DFT results

r2SCAN run on wurtzite InN in P63mc, Al on In's site finished: nearest-neighbor Al-N distance (charge state 0) = 1.93 Å, Al dopant offset from the lattice site at q = 0 = 0.01 Å
HSE06 run on Si2CN4 in Aea2, aluminum-for-silicon substitution finished: nearest-neighbor Al-N distance (charge state +1) = 1.80 Å, Al dopant offset from the lattice site at q = +1 = 0.05 Å, nearest-neighbor Al-N distance (charge state 0) = 1.80 Å, Al dopant offset from the lattice site at q = 0 = 0.03 Å, nearest-neighbor Al-N distance (charge state -1) = 1.80 Å, Al dopant offset from the lattice site at q = -1 = 0.07 Å
DD-RSH-CAM run on BN in F-43m, interstitial Al (remark: the guest may have taken a host atom's site) finished: nearest-neighbor Al-N distance (charge state +3) = 1.73 Å, nearest-neighbor Al-N distance (charge state +1) = 1.75 Å, nearest-neighbor Al-N distance (charge state 0) = 1.77 Å, nearest-neighbor Al-N distance (charge state -1) = 1.77 Å
HSE06 run on wurtzite GaN in P63mc, Al on Ga's site finished: nearest-neighbor Al-N distance (charge state 0) = 1.90 Å, Al dopant offset from the lattice site at q = 0 = 0.01 Å
DD-RSH-CAM run on sinoite (Si2ON2), aluminum interstitial defect finished: nearest-neighbor Al-N distance (charge state +3) = 2.06 Å, nearest-neighbor Al-O distance (charge state +2) = 2.00 Å, nearest-neighbor Al-O distance (charge state +1) = 2.19 Å, nearest-neighbor Al-O distance (charge state -2) = 1.72 Å, nearest-neighbor Al-O distance (charge state -3) = 1.73 Å
DD-RSH-CAM run on alpha-Si3N4, aluminum-for-silicon substitution, 6c site, 4-fold coordinated by nitrogen, average site–N distance 1.73 Å finished: nearest-neighbor Al-N distance (charge state +1) = 1.79 Å, Al dopant offset from the lattice site at q = +1 = 0.07 Å, nearest-neighbor Al-N distance (charge state 0) = 1.79 Å, Al dopant offset from the lattice site at q = 0 = 0.08 Å, nearest-neighbor Al-N distance (charge state -1) = 1.81 Å, Al dopant offset from the lattice site at q = -1 = 0.02 Å